Simulation summary

adsorbed H2O on Mo(321) with preadsorbed F at 10.8 atoms/nm², periodic surface cell of 1.11 square nanometres / rev-vdW-DF2 (remark: this method missed its lab check on clean surfaces; it binds differently on the clean surface) / weakening of adsorption relative to the clean surface (positive if weaker) 0.41 eV